## IrPSn (P2₁/c)
r2SCAN meta-GGA results
nearest neighbours (Ir–P): 2.30 Å
nearest neighbours (Sn–P): 2.66 Å

## YSc2MgIn4 (R-3m)
r2SCAN meta-GGA results
nearest neighbours (Sc–In): 3.05 Å
nearest neighbours (Mg–In): 3.10 Å
nearest neighbours (Y–In): 3.14 Å

## Ga₅Ru₃Sc₂ (C2/c)
r2SCAN meta-GGA results
nearest neighbours (Ru–Ga): 2.44 Å
nearest neighbours (Sc–Ru): 2.73 Å

## AuC₂CuSc₄ (P6̄m2)
r2SCAN meta-GGA results
nearest neighbours (Sc–C): 2.28 Å
nearest neighbours (Sc–Cu): 2.78 Å
nearest neighbours (Sc–Au): 2.91 Å

## TlSbBr4 (C2/c)
r2SCAN+rVV10 results
nearest neighbours (Sb–Br): 2.56 Å
nearest neighbours (Tl–Br): 3.33 Å

## AuPtSr₄ (P4/mmm)
r2SCAN meta-GGA results
nearest neighbours (Sr–Pt): 3.21 Å
nearest neighbours (Sr–Au): 3.28 Å

## Au₂SbY₅ (I4/mcm)
r2SCAN meta-GGA results
nearest neighbours (Y–Au): 3.00 Å
nearest neighbours (Y–Sb): 3.26 Å

## BiKSn (P6₃mc)
r2SCAN+rVV10 results
nearest neighbours (Sn–Bi): 2.98 Å
nearest neighbours (K–Bi): 3.59 Å

## Ca4ZnSn2 (R-3m)
r2SCAN meta-GGA results
nearest neighbours (Ca–Zn): 3.23 Å
nearest neighbours (Ca–Sn): 3.25 Å

## Bi₂Se₅Sn₂ (P3̄m1)
r2SCAN+rVV10 results
nearest neighbours (Bi–Se): 2.85 Å
nearest neighbours (Sn–Se): 2.97 Å

## B₂Co₅Sc₂Zr (P4/mbm)
r2SCAN meta-GGA results
nearest neighbours (Co–B): 2.08 Å
nearest neighbours (Sc–B): 2.62 Å
nearest neighbours (Zr–Co): 2.63 Å

## CaGe₃ (I4/mmm)
r2SCAN meta-GGA results
nearest neighbours (Ge–Ge): 2.55 Å
nearest neighbours (Ca–Ge): 3.10 Å

## CePuBr4 (P2/m)
r2SCAN+rVV10 results
nearest neighbours (Pu–Br): 2.97 Å
nearest neighbours (Ce–Br): 2.99 Å

## In₅Pd₂Y (Immm)
r2SCAN meta-GGA results
nearest neighbours (Pd–In): 2.67 Å
nearest neighbours (Y–Pd): 3.19 Å

## As₄Ba₃Ge (Pnma)
r2SCAN+rVV10 results
nearest neighbours (Ge–As): 2.38 Å
nearest neighbours (As–As): 2.55 Å
nearest neighbours (Ba–As): 3.15 Å

## CuGaIrZn (I4̄m2)
r2SCAN meta-GGA results
nearest neighbours (Cu–Zn): 2.64 Å
nearest neighbours (Ir–Ga): 2.64 Å
nearest neighbours (Ir–Zn): 2.64 Å

## KSb2F7 (P21/c)
r2SCAN+rVV10 results
nearest neighbours (Sb–F): 1.93 Å
nearest neighbours (K–F): 2.59 Å

## CdIn2Se3S (P1)
r2SCAN+rVV10 results
nearest neighbours (In–S): 2.48 Å
nearest neighbours (Cd–S): 2.55 Å
nearest neighbours (In–Se): 2.59 Å

## GaNi₄Sn (Pmc2₁)
r2SCAN meta-GGA results
nearest neighbours (Ni–Ga): 2.37 Å
nearest neighbours (Ni–Sn): 2.53 Å

## SrLa2Ga6 (P6/mmm)
r2SCAN meta-GGA results
nearest neighbours (Ga–Ga): 2.46 Å
nearest neighbours (La–Ga): 3.37 Å
nearest neighbours (Sr–Ga): 3.38 Å

## I₃RbTl₂ (I4/mmm)
r2SCAN+rVV10 results
nearest neighbours (Tl–I): 3.45 Å
nearest neighbours (Rb–I): 3.53 Å

## AlCa₂Ni₇P₃ (I4̄m2)
r2SCAN meta-GGA results
nearest neighbours (Ni–P): 2.18 Å
nearest neighbours (Ni–Al): 2.46 Å
nearest neighbours (Ni–Ni): 2.46 Å
nearest neighbours (Ca–P): 2.88 Å

## C₁₆H₂₀N₂O₂ (P2₁)
r2SCAN+rVV10 results
nearest neighbours (C–H): 1.08 Å
nearest neighbours (C–O): 1.23 Å
nearest neighbours (C–N): 1.34 Å
nearest neighbours (C–C): 1.39 Å

## In₂LaNi (Cmcm)
r2SCAN meta-GGA results
nearest neighbours (Ni–In): 2.67 Å
nearest neighbours (La–Ni): 3.07 Å